Computed values

We ran r2SCAN+rVV10 with HSE06 band edges on C2/c Lu2SiO5(11-1) on Fm-3m Mg2Si(111) and found that its valence offset (film less substrate) is -5.13 eV and its conduction offset (film less substrate) is 0.854 eV. We ran r2SCAN+rVV10 with HSE06 band edges on cubic BaSnO3(100) on rhombohedral NaYS2(10-14) and found that its valence offset (film less substrate) is -1.57 eV and its conduction offset (film less substrate) is -2.17 eV. When cubic AlAs(110) on rhombohedral AlF3(10-14) is calculated with r2SCAN+rVV10 with HSE06 band edges, the valence offset (film less substrate) is 6.95 eV and the conduction offset (film less substrate) is -1.82 eV. We ran r2SCAN+rVV10 with HSE06 band edges on cubic CsH(100) on orthorhombic K2S3(110) and found that its valence offset (film less substrate) is 0.688 eV and its conduction offset (film less substrate) is 1.54 eV. When TiO2(101) [I4_1/amd] on tetragonal BaWO4(101) is calculated with r2SCAN+rVV10 with HSE06 band edges, the valence offset (film less substrate) is 0.860 eV and the conduction offset (film less substrate) is -1.76 eV. We ran r2SCAN+rVV10 with HSE06 band edges on orthorhombic AlInN2(010) [wurtzite (10-10)] on α-BiTaO4(010) and found that its valence offset (film less substrate) is 0.183 eV and its conduction offset (film less substrate) is -1.52 eV. When Fm-3m CaO(100) on F-43m BeSe(100) is calculated with r2SCAN+rVV10 with HSE06 band edges, the valence offset (film less substrate) is -1.97 eV and the conduction offset (film less substrate) is 0.00838 eV. We ran r2SCAN+rVV10 with HSE06 band edges on rhombohedral Ba2NF(01-12) on trigonal CaMg2Bi2(0001), lattice match 2 and found that its valence offset (film less substrate) is -0.265 eV and its conduction offset (film less substrate) is 1.00 eV. We ran r2SCAN+rVV10 with HSE06 band edges on Fm-3m Xe(100) on Pnnm RuSb2(101) and found that its valence offset (film less substrate) is -3.38 eV and its conduction offset (film less substrate) is 3.06 eV. When trigonal CdAs2O6(10-12) on tetragonal SnO2(100) is calculated with r2SCAN+rVV10 with HSE06 band edges, the valence offset (film less substrate) is 0.299 eV and the conduction offset (film less substrate) is 1.67 eV. When cubic InSb(100) on cubic Xe(100) is calculated with r2SCAN+rVV10 with HSE06 band edges, the valence offset (film less substrate) is 3.58 eV and the conduction offset (film less substrate) is -3.30 eV. We ran r2SCAN+rVV10 with HSE06 band edges on rhombohedral LiCoO2(10-14) on cubic GaAs(110), lattice match 2 and found that its valence offset (film less substrate) is -1.66 eV and its conduction offset (film less substrate) is 1.29 eV.